harmonic transition-state theory on RPBE//rev-vdW-DF2 run on formation of Ru(acac)* and CH₃C(O)CHC(CH₂)O* from the adsorbed acetylacetonato complex Ru(CH₃C(O)CHC(CH₂)O)(acac) on Ru(101̄5), acac: acetylacetonate finished: log10 of the forward rate constant in s⁻¹ at 200 °C = 1.2, log10 of the forward rate constant in s⁻¹ at 300 °C = 3.4, log10 of the forward rate constant in s⁻¹ at 400 °C = 4.9, log₁₀(k_−1/s⁻¹), reverse step, per site with θ = 1 for each reacting adsorbate, T = 300 °C = 2.9
harmonic transition-state theory on RPBE//rev-vdW-DF2 run on ring-opening step cyclo[CCCH(O)CHCHCH]* -> CHCHCHCCCHO* on the Mo(110) surface finished: log10 of the forward rate constant in s⁻¹ at 200 °C = 4.4, log10 of the forward rate constant in s⁻¹ at 300 °C = 6.0, log10 of the forward rate constant in s⁻¹ at 400 °C = 7.1, log10 of the reverse rate constant in s⁻¹ at 300 °C = -1.6